r2SCAN+D3(BJ) gives a freestanding sheet of rhombohedral W4Se7S (R3m) (1 layer) a cleaving energy of 0.4 J m⁻².